Simulation summary

Within r²SCAN, Na2TiMoO6 (#163) is found to have a volume per atom of 12 Å3/atom.

the (0001) Hf2GeSeS4 surface (#156) was studied in r²SCAN, where its E_surf equals 0.0 J/m^2.

Within r²SCAN, the (0001) BiZr9Te17 surface (#156) (slab: large) is found to have a r2SCAN-calculated adsorption energy E_ads for N2 of -0.02 eV.

the (301) Pd4Pt4Bi surface (#139) was studied in r2SCAN+rVV10, where its E_surf equals 1.7 J/m^2.

Within r²SCAN, H_i in Zn7In2Te9 (#160) is found to have a binding energy of a single interstitial H atom of -0.67 eV, an excess volume of the cell with one added H atom over the pristine cell of 11.7 Å^3 and a M_tot(host cell + one H atom) − M_tot(host cell) of 0.00 μB.

Within r²SCAN, Ca6Zr7Tc(BO3)14 (R-3) is found to have a density of 3.76 g/cm3, a formation energy ΔEcp relative to the most competing phases of 47 meV atom⁻¹ and a cohesive energy Ec of 6.84 eV/atom.

AgTaO3 (#34) was studied in r²SCAN, where its magnetic moment equals 0.0 μB/atom.

LiBaP (#129) was studied in HSE06, where its ΔHf equals -1.1 eV/atom.

NaInTe2 (#122) was studied in r2SCAN+rVV10, where its ΔHf equals -0.7 eV/atom.

Within r²SCAN, WFeSi (F-43m) is found to have a ΔHf of -0.2 eV/atom.

Within r²SCAN, the (100) rock-salt YN surface (#225) is found to have a valence band maximum below the vacuum level of 3.3 eV.

Within r²SCAN, the (111) Si2BP surface (#122) (remark: may be polar) is found to have an E_surf of 1.9 J/m^2.

Within SCAN, Li6Nb7O14 (#176) is found to have a volume per atom of 10 Å3/atom.

the (021) CaBi2O5 surface (#61) was studied in r²SCAN (remark: may be polar), where its E_surf equals 0.8 J/m^2.

Within an estimate of Ce³⁺'s light (r2SCAN+U ΔSCF and a learned potential's force constants, scaled to measurement), Lu2BeO4 (#62) is found to have a predicted energy of the 5d–4f luminescence of Ce³⁺ of 2.75 eV.

Within r²SCAN, the (110) surface of Sc2AgGa (Fm-3m) is found to have an E_vac − EF of 3.9 eV.

enargite (Cu3AsS4) was studied in r²SCAN, where its bulk modulus B equals 82 GPa.

the (010) Cs3LuH6 surface (#12) was studied in HSE06, as a correction to r2SCAN (remark: about 0.6 eV less on a face of like energy), where its IP (HSE06, most stable facet) equals 5.23 eV and its electron affinity (EA) from the HSE06 hybrid functional equals 1.43 eV.

V_Ga^{0} in Na2GaAlO4 (#10) was studied in r²SCAN, where its ΔM_tot per vacancy equals 3 μB.

Within the study of a defect (r2SCAN+rVV10, against HSE06's band edges), Pb_Bi in Bi2MgCdZnI12 (#149) is found to have a ΔHf of the defect at EF = E_VBM + Eg/2 in its most favorable growth limit of 0.54 eV.

Within r²SCAN, the (111) NiIr7 surface (#225) is found to have a r²SCAN adsorption energy E_ads of molecularly adsorbed H2O of -0.46 eV.

Cd4(OH)S3Cl (#11) was studied in G₀W₀@r2SCAN, where its theoretical QP gap at the G0W0 level equals 2.73 eV.

K3Na(SO4)2 (#164) was studied in r²SCAN, where its mean surface energy of the equilibrium morphology equals 0.39 J/m^2, its surface area fraction of the dominant form on the equilibrium crystal shape equals 37 %, its degree of flatness of the equilibrium particle shape equals 1, its elongation of the crystal's equilibrium form equals 1.05, its degree of sphericity of the equilibrium crystal habit equals 0.94 and its E_f of a 5 nm nanoparticle equals -1.987 eV/atom.

Within PBEsol, V16Cd8C11 (R-3m) is found to have a volume per atom of 12 Å3/atom.